| Compound | System | Method | Remark | Lattice constant a [Å] | Lattice constant c [Å] |
|---|---|---|---|---|---|
| (Mg, Ge)-codoped w-GaN with Mg on 4.17% and Ge on 4.17% of cation sites | stress-free, one quasi-random Ga44Mg2Ge2N48 cell | DFT (LDA) | not checked against measurements | 3.157 | 5.144 |
| (Mg, Zr)-codoped w-GaN with Mg on 8.33% and Zr on 8.33% of cation sites | (0001) film at 0% biaxial strain, one quasi-random Ga40Mg4Zr4N48 cell | DFT (LDA) | not checked against measurements | 3.207 | 5.155 |